PBEsol+DMFT gives Ti2WS4Se2 (space group Cm) a largest persistent d-electron local moment in the paramagnet of 0.069 μ_B, a largest instantaneous d-shell moment m_inst of 1.498 μ_B and a mass enhancement m*/m of 1.042.
PBEsol+DMFT predicts that alpha-ruthenium(III) iodide (space group R-3) has a largest persistent d-electron local moment in the paramagnet of 0.571 μ_B, a largest instantaneous d-shell moment m_inst of 1.468 μ_B and a mass enhancement m*/m of 1.585.
PBEsol+DMFT gives Pt10NiPd (space group P2/m) a largest persistent d-electron local moment in the paramagnet of 0.414 μ_B, a largest instantaneous d-shell moment m_inst of 1.056 μ_B and a mass enhancement m*/m of 1.206.
PBEsol+DMFT gives SrRh4P3 (space group P4/mmm) a largest persistent d-electron local moment in the paramagnet of 0.009 μ_B, a largest instantaneous d-shell moment m_inst of 1.199 μ_B and a mass enhancement m*/m of 1.060.
PBEsol+DMFT predicts that MoWS3Se (space group R3m) has a largest persistent d-electron local moment in the paramagnet of 0.000 μ_B and a largest instantaneous d-shell moment m_inst of 1.739 μ_B.
PBEsol+DMFT predicts that CuCrTe2 (space group R-3m) has a largest persistent d-electron local moment in the paramagnet of 3.418 μ_B and a largest instantaneous d-shell moment m_inst of 3.612 μ_B.
PBEsol+DMFT predicts that Zr2OsCo (space group R-3m) (+3% biaxial strain in the (110) plane, other dimensions held) (remark: not the ground state) has a largest persistent d-electron local moment in the paramagnet of 0.833 μ_B, a largest instantaneous d-shell moment m_inst of 1.586 μ_B and a mass enhancement m*/m of 2.300.
PBEsol+DMFT predicts that Mn2Fe5Ni (space group P4mm) has a largest persistent d-electron local moment in the paramagnet of 2.845 μ_B and a largest instantaneous d-shell moment m_inst of 3.199 μ_B.
PBEsol+DMFT predicts that Ti6In2O (space group Fm-3m) has a largest persistent d-electron local moment in the paramagnet of 0.200 μ_B and a largest instantaneous d-shell moment m_inst of 1.667 μ_B.
PBEsol+DMFT predicts that Co2Pt2PdNi (space group P4mm) has a largest persistent d-electron local moment in the paramagnet of 1.578 μ_B, a largest instantaneous d-shell moment m_inst of 1.891 μ_B and a mass enhancement m*/m of 3.269.
PBEsol+DMFT gives niobium disulphide (space group R-3m) a largest persistent d-electron local moment in the paramagnet of 0.161 μ_B, a largest instantaneous d-shell moment m_inst of 1.675 μ_B and a mass enhancement m*/m of 1.117.
PBEsol+DMFT gives La6Co2Pd (space group P-31c) a largest persistent d-electron local moment in the paramagnet of 0.028 μ_B, a largest instantaneous d-shell moment m_inst of 1.385 μ_B and a mass enhancement m*/m of 1.021.
PBEsol+DMFT predicts that CuGeF4 (space group C2/c) (at 3 GPa) has a largest persistent d-electron local moment in the paramagnet of 0.970 μ_B and a largest instantaneous d-shell moment m_inst of 0.989 μ_B.
PBEsol+DMFT gives Mo2Sb3 (space group R-3c) a largest persistent d-electron local moment in the paramagnet of 0.293 μ_B, a largest instantaneous d-shell moment m_inst of 1.802 μ_B and a mass enhancement m*/m of 1.209.
PBEsol+DMFT predicts that Sn2VMo2Se10 (space group P-3m1) has a largest persistent d-electron local moment in the paramagnet of 1.273 μ_B, a largest instantaneous d-shell moment m_inst of 2.119 μ_B and a mass enhancement m*/m of 1.952.
PBEsol+DMFT predicts that NbW3Se7Te (space group P3m1) has a largest persistent d-electron local moment in the paramagnet of 0.302 μ_B, a largest instantaneous d-shell moment m_inst of 1.736 μ_B and a mass enhancement m*/m of 1.142.
PBEsol+DMFT gives Nb2MnIn (space group P4/mmm) (-1.5% biaxial strain in the (001) plane) a largest persistent d-electron local moment in the paramagnet of 0.316 μ_B, a largest instantaneous d-shell moment m_inst of 1.887 μ_B and a mass enhancement m*/m of 1.264.
PBEsol+DMFT gives Pt4Co4Ge (space group I4/mmm) a largest persistent d-electron local moment in the paramagnet of 1.035 μ_B, a largest instantaneous d-shell moment m_inst of 1.688 μ_B and a mass enhancement m*/m of 2.543.
PBEsol+DMFT gives MnCo4In5 (space group P4/mmm) a largest persistent d-electron local moment in the paramagnet of 3.128 μ_B and a largest instantaneous d-shell moment m_inst of 3.352 μ_B.
PBEsol+DMFT gives full-Heusler MnCo2Ge (+1% biaxial strain in the (111) plane) a largest persistent d-electron local moment in the paramagnet of 3.394 μ_B and a largest instantaneous d-shell moment m_inst of 3.575 μ_B.
PBEsol+DMFT predicts that Ba4Ru2SO7 (space group C2/m) has a largest persistent d-electron local moment in the paramagnet of 0.914 μ_B, a largest instantaneous d-shell moment m_inst of 1.761 μ_B and a mass enhancement m*/m of 1.916.
PBEsol+DMFT predicts that Co5Al (space group P-62m) (+2% biaxial strain in the (0001) plane) has a largest persistent d-electron local moment in the paramagnet of 0.642 μ_B, a largest instantaneous d-shell moment m_inst of 1.552 μ_B and a mass enhancement m*/m of 2.004.
PBEsol+DMFT gives Ni3Pd2Cu (space group P-3m1) (at 3 GPa) a largest persistent d-electron local moment in the paramagnet of 0.645 μ_B, a largest instantaneous d-shell moment m_inst of 1.047 μ_B and a mass enhancement m*/m of 2.971.
PBEsol+DMFT gives Pt2Ni (space group P-3m1) a largest persistent d-electron local moment in the paramagnet of 0.506 μ_B, a largest instantaneous d-shell moment m_inst of 1.065 μ_B and a mass enhancement m*/m of 1.698.